{"compound": "monoclinic HfO2", "space_group": "P21/c", "system": "Sc on Hf's site next to Ti on Hf's site, charge 0, spin 1/2, about C1 symmetry, nucleus: O with 2 Hf at 2.04 to 2.05 Å and 1 Sc at 2.12 Å, 2.7 Å from the atom with the most spin", "method": "HSE06", "remark": "a lower, rearranged state exists", "¹⁷O principal hyperfine coupling constant (smallest in magnitude) [MHz]": 1.12, "¹⁷O principal hyperfine coupling constant (middle by magnitude) [MHz]": 1.48, "¹⁷O principal hyperfine coupling constant (largest in magnitude) [MHz]": -25.4, "core-polarization contribution to the ¹⁷O isotropic hyperfine coupling constant [MHz]": 7.44}
{"compound": "HfSiO4", "space_group": "I41/amd", "system": "Al on Si's site next to Al on Si's site, charge -1, spin 1/2, about Cs symmetry, nucleus: O with 1 Al at 1.81 Å and 2 Hf at 2.19 to 2.33 Å, with the most spin", "method": "HSE06", "remark": "this charge is never the stable one", "¹⁷O principal hyperfine coupling constant (smallest in magnitude) [MHz]": 73.9, "¹⁷O principal hyperfine coupling constant (middle by magnitude) [MHz]": 75.9, "¹⁷O principal hyperfine coupling constant (largest in magnitude) [MHz]": -289, "core-polarization contribution to the ¹⁷O isotropic hyperfine coupling constant [MHz]": 102}
{"compound": "quartz (SiO2)", "space_group": "P3_221", "system": "C_Si–Na_i pair, charge 0, spin 1/2, about C1 symmetry, nucleus: O with 1 C at 1.32 Å and 1 Si at 1.61 Å, 1.32 Å from the atom with the most spin", "method": "HSE06", "¹⁷O principal hyperfine coupling constant (smallest in magnitude) [MHz]": -68.8, "¹⁷O principal hyperfine coupling constant (middle by magnitude) [MHz]": -69.5, "¹⁷O principal hyperfine coupling constant (largest in magnitude) [MHz]": -114, "core-polarization contribution to the ¹⁷O isotropic hyperfine coupling constant [MHz]": 9.23}
{"compound": "alpha-Al2O3", "space_group": "R-3c", "system": "N_O–Si_Al pair, charge +1, spin 1/2, about C1 symmetry, nucleus: O with 1 Si at 1.77 Å and 3 Al at 1.91 to 2.09 Å, 2.7 Å from the atom with the most spin", "method": "HSE06", "¹⁷O principal hyperfine coupling constant (smallest in magnitude) [MHz]": -0.75, "¹⁷O principal hyperfine coupling constant (middle by magnitude) [MHz]": -0.77, "¹⁷O principal hyperfine coupling constant (largest in magnitude) [MHz]": -10.1, "core-polarization contribution to the ¹⁷O isotropic hyperfine coupling constant [MHz]": 2.23}
{"compound": "HfZrO4", "space_group": "Pc", "system": "Al_Hf–Y_Hf pair, polar orthorhombic phase, Hf and Zr in alternate (001) planes, charge -1, spin 1/2, about C1 symmetry, nucleus: O with 1 Al at 1.99 Å, 1 Hf at 2.06 Å, 1 Zr at 2.21 Å and 1 O at 2.29 Å, 2.29 Å from the atom with the most spin", "method": "HSE06", "remark": "this charge is never the stable one", "¹⁷O principal hyperfine coupling constant (smallest in magnitude) [MHz]": -10.5, "¹⁷O principal hyperfine coupling constant (middle by magnitude) [MHz]": -11.4, "¹⁷O principal hyperfine coupling constant (largest in magnitude) [MHz]": -134, "core-polarization contribution to the ¹⁷O isotropic hyperfine coupling constant [MHz]": 34.9}
{"compound": "m-ZrO2", "system": "point defect Tc_Zr, charge 0, spin 3/2, about C1 symmetry, nucleus: O with 1 Tc at 2.02 Å and 2 Zr at 2.12 to 2.18 Å, 2.02 Å from the atom with the most spin", "method": "HSE06", "¹⁷O principal hyperfine coupling constant (smallest in magnitude) [MHz]": -0.37, "¹⁷O principal hyperfine coupling constant (middle by magnitude) [MHz]": -4.81, "¹⁷O principal hyperfine coupling constant (largest in magnitude) [MHz]": 5.93, "core-polarization contribution to the ¹⁷O isotropic hyperfine coupling constant [MHz]": 2.66}
{"compound": "rutile SnO2", "space_group": "P4_2/mnm", "system": "point defect In_Sn, charge +1, spin 1, about C2v symmetry, nucleus: O with 2 Sn at 2.17 to 2.18 Å and 1 In at 2.31 Å, with the most spin, mean of 2 alike", "method": "HSE06", "¹⁷O principal hyperfine coupling constant (smallest in magnitude) [MHz]": 39.8, "¹⁷O principal hyperfine coupling constant (middle by magnitude) [MHz]": 40.5, "¹⁷O principal hyperfine coupling constant (largest in magnitude) [MHz]": -158, "core-polarization contribution to the ¹⁷O isotropic hyperfine coupling constant [MHz]": 56.8}